Relaxed structures from a DFT study of the aqueous cleavage of the Si-O bond of Si(CH3)2(OH)-OSi(OH)3 (a cluster model of a low-k organosilicate) by H2F3⁻; 3 further explicit waters

They can include metastable forms and fragments. Learned potentials proposed many of the starting structures.

The reactants' complex (2 C, 3 F, 18 H, 8 O and 2 Si atoms, charge -1, singlet), relaxed in B3LYP-D4 in a continuum of water:
33
pbc="F F F"
C 2.294 -0.233 1.73
Si 1.598 -0.451 0.026
C 2.648 -1.458 -1.115
O 1.389 1.033 -0.709
O 0.125 -1.18 0.156
Si -1.496 -1.208 0.187
O -2.093 0.325 0.194
O -2.094 -1.983 -1.114
O -2.012 -2.036 1.499
F -0.673 -1.37 -3.307
F -1.202 1.78 2.166
F 0.477 2.867 1.023
O -2.469 1.809 -2.06
O -0.122 0.91 -2.964
O -1.012 -0.517 3.562
H 1.631 0.393 2.347
H 3.287 0.244 1.694
H 2.4 -1.212 2.226
H 3.652 -1.014 -1.218
H 2.191 -1.516 -2.116
H 2.763 -2.484 -0.73
H 1.059 1.763 -0.134
H -1.808 0.919 0.939
H -1.625 -1.827 -1.966
H -1.718 -1.617 2.347
H -0.29 2.379 1.573
H 0.468 0.991 -2.168
H -2.493 2.746 -1.811
H -2.399 1.314 -1.206
H -0.402 -0.341 -3.156
H -0.983 1.335 -2.688
H -0.071 -0.734 3.658
H -1.02 0.372 3.136

The products' complex (2 C, 3 F, 18 H, 8 O and 2 Si atoms, charge -1, singlet), relaxed in B3LYP-D4 in a continuum of water:
33
pbc="F F F"
C -1.623 1.991 1.127
Si -2.158 0.225 1.083
C -2.699 -0.414 -0.563
O -0.966 -0.679 1.771
O 1.07 -0.261 -1.016
Si 2.231 -0.142 0.141
O 3.31 0.996 -0.294
O 1.551 0.267 1.574
O 3.087 -1.532 0.267
F 1.796 -3.399 1.734
F -3.459 0.088 2.074
F -0.447 -3.155 1.223
O 2.16 3.317 -1.07
O -0.122 -2.618 -1.366
O 0.058 1.975 -2.21
H -0.752 2.138 0.471
H -2.432 2.654 0.781
H -1.34 2.289 2.149
H -3.584 0.14 -0.914
H -2.958 -1.484 -0.509
H -1.896 -0.288 -1.305
H -0.851 -1.648 1.566
H 2.943 1.883 -0.554
H 0.627 -0.054 1.724
H 2.686 -2.248 0.808
H -0.322 -2.882 -0.435
H -0.988 -2.493 -1.783
H 0.77 -3.3 1.516
H 1.354 2.944 -1.508
H 1.824 3.829 -0.317
H 0.606 -1.134 -1.164
H 0.36 1.112 -1.834
H 0.163 1.884 -3.169

An intermediate (2 C, 3 F, 18 H, 8 O and 2 Si atoms, charge -1, singlet), relaxed in B3LYP-D4 in a continuum of water:
33
pbc="F F F"
C 2.077 -0.729 -1.693
Si 1.341 -0.831 0.016
C 2.34 -1.019 1.583
O 1.406 1.13 0.195
O -0.3 -0.775 0.146
Si -1.863 -0.543 0.428
O -2.664 -0.471 -0.995
O -2.452 -1.768 1.345
O -2.132 0.812 1.315
F 1.237 -2.667 -0.13
F -0.678 -3.864 0.689
F 0.043 2.368 -1.505
O -1.162 0.59 -2.951
O -2.039 3.043 -0.122
O 0.19 1.765 2.524
H 2.287 0.296 -2.026
H 3.018 -1.303 -1.724
H 1.39 -1.199 -2.416
H 2.69 -0.069 2.007
H 1.728 -1.535 2.341
H 3.216 -1.659 1.388
H 0.867 1.637 -0.508
H -2.145 -0.103 -1.763
H -1.994 -2.621 1.216
H -2.188 1.664 0.791
H 0.108 -3.367 0.353
H 1.038 1.419 1.075
H -0.652 1.279 -2.435
H -0.498 -0.059 -3.228
H -1.245 2.833 -0.693
H -2.779 3.149 -0.739
H 0.496 1.21 3.258
H -0.68 1.388 2.26

An intermediate (2 C, 3 F, 18 H, 8 O and 2 Si atoms, charge -1, singlet), relaxed in B3LYP-D4 in a continuum of water:
33
pbc="F F F"
C -1.096 2.717 1.204
Si -1.473 0.884 1.021
C -2.673 0.307 -0.296
O -0.675 -0.265 2.047
O 0.006 0.619 -0.126
Si 1.575 0.912 0.159
O 2.101 2.33 -0.485
O 1.835 0.908 1.787
O 2.56 -0.183 -0.566
F 2.464 -2.439 0.65
F -2.738 0.943 2.269
F -0.905 -3.015 -1.108
O 0.153 -2.592 1.122
O -0.407 -0.937 -2.15
O 2.037 -0.986 -3.118
H -1.966 3.278 1.574
H -0.275 2.87 1.925
H -0.776 3.157 0.246
H -3.706 0.585 -0.043
H -2.635 -0.791 -0.395
H -2.426 0.731 -1.28
H -1.171 -0.411 2.866
H 1.559 3.117 -0.326
H 1.101 0.464 2.26
H 2.588 -1.081 -0.117
H 0.484 -0.996 -2.62
H -0.638 -1.911 -1.702
H 1.253 -2.524 0.912
H -0.313 -2.776 0.233
H -0.171 -1.699 1.459
H -0.269 -0.291 -1.366
H 2.216 -0.296 -3.776
H 2.382 -0.631 -2.261

An intermediate (2 C, 3 F, 18 H, 8 O and 2 Si atoms, charge -1, singlet), relaxed in B3LYP-D4 in a continuum of water:
33
pbc="F F F"
C 0.02 1.51 1.608
Si -1.12 1.175 0.177
C -2.775 0.361 0.447
O -0.567 1.414 -1.402
O -0.214 -0.639 -0.057
Si -0.289 -1.652 -1.377
O -1.581 -1.22 -2.282
O 1.132 -1.574 -2.172
O -0.579 -3.188 -0.938
F -1.835 2.818 0.158
F -2.976 4.03 1.961
F 1.593 -1.381 1.397
O 2.149 0.892 -1.91
O 1.303 -3.921 0.849
O 3.403 0.271 0.46
H -0.253 2.441 2.125
H 1.061 1.599 1.261
H -0.015 0.684 2.335
H -3.402 0.477 -0.452
H -2.701 -0.708 0.684
H -3.295 0.87 1.275
H -0.863 2.25 -1.795
H -1.608 -0.282 -2.534
H 1.593 -0.689 -2.158
H 0.091 -3.588 -0.32
H -2.523 3.539 1.259
H 0.545 -0.898 0.62
H 2.6 0.766 -1.039
H 1.256 1.238 -1.695
H 2.114 -4.261 0.441
H 1.516 -2.987 1.118
H 2.749 -0.356 0.869
H 3.472 1.007 1.087
